First-principles data

When the (100) surface plane of titanium silicide Ti<sub>2</sub>Si [I4/mcm] (15.2 Å film) is calculated with r2SCAN meta-GGA, the γ<sub>surf</sub> is 2.86 J/m^2. We ran MACE-MPA-0+D3(BJ) (machine-learned potential) on the (001) surface plane of perovskite calcium titanate [Pnma] (10.7 Å film) and found that its γ<sub>surf</sub> is 1.33 J/m^2. When the (101) BeAg2I4 surface [I-42m] (11.2 Å film) is calculated with HISS (remark: doubtful: it includes the strain energy of another functional's geometry), the γ<sub>surf</sub> is 0.08 J/m^2. When the (001) surface of Ta4InSe4S4 [F-43m] (15.6 Å film) is calculated with r2SCAN+SOC (remark: doubtful: it includes the strain energy of another functional's geometry), the γ<sub>surf</sub> is 0.29 J/m^2.